Simulation summary

compound, functional, remark, glass-limit thermal conductivity at room temperature from Cahill's formula [W m-1 K-1], high-T Cahill-Watson-Pohl minimum thermal conductivity [W m-1 K-1], speed of sound (longitudinal) [km/s], transverse sound speed c_T [km/s]
"amorphous silicon aluminum boron oxide (Al/(Si+Al+B) = 0.29, B/(Si+Al+B) = 0.21)", r2SCAN+rVV10, a learned potential made the glass, 1.0, 1.2, 5.56, 3.37
"amorphous zinc aluminum gallium oxide (Al/(Zn+Al+Ga) = 0.31, Ga/(Zn+Al+Ga) = 0.29)", r2SCAN+rVV10, a learned potential made the glass, 1.1, 1.2, 5.68, 3.01
"amorphous silicon yttrium aluminum oxide (Y/(Si+Y+Al) = 0.24, Al/(Si+Y+Al) = 0.11)", r2SCAN+rVV10, a learned potential made the glass, 1.0, 1.2, 5.59, 3.15
amorphous La85Ta9Hf6 oxide, r2SCAN+rVV10, a learned potential made the glass, 0.69, 0.74, 4.33, 2.16
"amorphous tin gallium indium zinc oxide (Ga/(Sn+Ga+In+Zn) = 0.26, In/(Sn+Ga+In+Zn) = 0.2, Zn/(Sn+Ga+In+Zn) = 0.16)", r2SCAN+rVV10, a learned potential made the glass, 0.98, 1.1, 5.18, 2.70
amorphous Hf67Zr33 oxynitride with 14% N, r2SCAN+rVV10, a learned potential made the glass, 0.97, 1.1, 5.13, 2.69
"a-Ge–Si–As–Te (11 at.% Ge, 11 at.% Si, 30 at.% As and 48 at.% Te)", r2SCAN+rVV10, a learned potential made the glass; its conductivities tend to be high, 0.27, 0.27, 2.34, 1.27
a-Hf0.82Zr0.1La0.08O0.94N0.68, r2SCAN+rVV10, a learned potential made the glass, 0.90, 1.0, 4.93, 2.56
"amorphous zirconium tantalum aluminum oxide (Ta/(Zr+Ta+Al) = 0.27, Al/(Zr+Ta+Al) = 0.16)", r2SCAN+rVV10, a learned potential made the glass, 1.0, 1.2, 5.44, 2.84
amorphous W-doped In₂O₃ (8 cation % W), r2SCAN+rVV10, a learned potential made the glass, 0.87, 0.96, 4.84, 2.39
a-IGTO (In:Sn:Ga = 64:29:7), r2SCAN+rVV10, a learned potential made the glass, 0.91, 1.0, 5.09, 2.55
"amorphous silicon calcium titanium oxide (Ca/(Si+Ca+Ti) = 0.37, Ti/(Si+Ca+Ti) = 0.08)", r2SCAN+rVV10, a learned potential made the glass, 1.0, 1.2, 5.67, 3.13
"amorphous bismuth titanium tellurium oxide (Bi/(Bi+Ti+Te) = 0.34, Ti/(Bi+Ti+Te) = 0.07)", r2SCAN+rVV10, a learned potential made the glass, 0.52, 0.54, 2.95, 1.61
"a-Sb–Te–Se (36 at.% Sb, 42 at.% Te and 22 at.% Se)", r2SCAN+rVV10, a learned potential made the glass; its conductivities tend to be high, 0.24, 0.24, 2.19, 1.16
"a-Si₀.₆₃₄B₀.₀₈₅C₀.₂₈:H (18 at.% H, 1.902 g/cc)", r2SCAN+rVV10, a learned potential made the glass, 1.1, 1.4, 6.99, 4.35
"amorphous hafnium titanium tantalum oxide (Ti/(Hf+Ti+Ta) = 0.09, Ta/(Hf+Ti+Ta) = 0.08)", r2SCAN+rVV10, a learned potential made the glass, 0.90, 1.0, 4.64, 2.44
amorphous Zr40Hf39Al21 oxynitride with 7% N, r2SCAN+rVV10, a learned potential made the glass, 1.0, 1.2, 5.53, 2.78
"amorphous aluminum silicon zirconium oxide (Si/(Al+Si+Zr) = 0.12, Zr/(Al+Si+Zr) = 0.12)", r2SCAN+rVV10, a learned potential made the glass, 1.3, 1.7, 7.38, 4.02
"a-Ga–As–Se (12 at.% Ga, 33 at.% As and 55 at.% Se)", r2SCAN+rVV10, a learned potential made the glass; its conductivities tend to be high, 0.30, 0.30, 2.39, 1.32
"a-Ge–Sb–Te (34 at.% Ge, 31 at.% Sb and 35 at.% Te)", r2SCAN+rVV10, a learned potential made the glass; its conductivities tend to be high, 0.30, 0.31, 2.61, 1.46
amorphous Zn46In26Si15Ga13 oxide, r2SCAN+rVV10, a learned potential made the glass, 0.95, 1.1, 5.14, 2.57
"amorphous hafnium silicon aluminum oxide (Si/(Hf+Si+Al) = 0.32, Al/(Hf+Si+Al) = 0.27)", r2SCAN+rVV10, a learned potential made the glass, 0.97, 1.1, 5.18, 2.83
"amorphous tantalum lanthanum silicon oxide (La/(Ta+La+Si) = 0.19, Si/(Ta+La+Si) = 0.07)", r2SCAN+rVV10, a learned potential made the glass, 0.76, 0.82, 4.10, 2.20
amorphous lanthanum titanium oxide (Ti/(La+Ti) = 0.26), r2SCAN+rVV10, a learned potential made the glass, 0.78, 0.86, 4.68, 2.41